Computed values

RbMgI3 [P63/mmc] by r2SCAN+rVV10, averaged at 300 K => average hole effective mass 1.01 m₀
BeTlLiCl$_6$ [P1] by r2SCAN+rVV10 => calculated band gap 2.20 eV
Pt$_4$Re [I4/m] by r²SCAN => formation energy from the elements -0.11 eV/atom
Rb$_2$OTe [P31m] by r2SCAN with independent particles and HSE06's gap, at 589 nm => birefringence at 589 nm (if below the direct band gap) 0.056, n at 589 nm (for ħω < direct E$_g$) 2.07
Ta2Ni2H3 [Cm] by r²SCAN => maximum zone-center phonon frequency without the nonanalytic correction 1633 cm^-1, lowest optic-mode frequency ω$_{opt}$,min 90 cm^-1, ν(H) for oscillation in unison with its own images 1312 cm^-1
Sn$_2$ZnIr$_2$Ti$_2$ [R3m] by an independent-particle absorption spectrum (r2SCAN, shifted to HSE06's gap) => photon energy at α = 1 × 10⁴ cm⁻¹ 1.12 eV, ε$_∞$ (IPA) 20.15, zero-frequency birefringence at the independent-particle level 0.083, index of refraction n(λ → ∞) at the independent-particle level 4.49, variation of the optical absorption onset with polarisation 0.08 eV, calculated absorption onset relative to the band gap 0.03 eV
BeLiB$_2$ [Cmcm] by r2SCAN+rVV10 => total magnetic moment per atom 0.00 Bohr magnetons per atom
PbCs$_2$GeBr$_6$ [P4mm] by r2SCAN+rVV10 => calculated E$_g$^dir 1.36 eV
Ga$_2$ErSr$_2$ [P4/mbm] by r²SCAN => average volume per atom 30.5 Å³/atom
BaN$_3$Cl [P2$_1$/m] by HSE06 => calculated band gap 5.34 eV
SrGeF4 [P4/nmm] by r²SCAN => calculated E$_g$^dir 4.69 eV
Zr$_2$Mg$_2$Se$_3$S$_2$ [P$\bar{3}$m1] by PBE => formation energy from the elements -1.28 eV/atom
ZnPtSc [Pnma] by r²SCAN => solar absorptivity of a planar surface 39 %, −Re(ε)/Im(ε) at a wavelength of 633 nm 0.02, optical reflectivity at a wavelength of 633 nm 55 %
GaICl$_4$ [C2/m] by rev-vdW-DF2 => formation energy from the elements -0.87 eV/atom
La2Cd3Sn [P3m1] by PBEsol => total magnetic moment per atom 0.00 Bohr magnetons per atom
InGeTe [R$\bar{3}$m] by r2SCAN+rVV10 => total magnetic moment per atom 0.00 Bohr magnetons per atom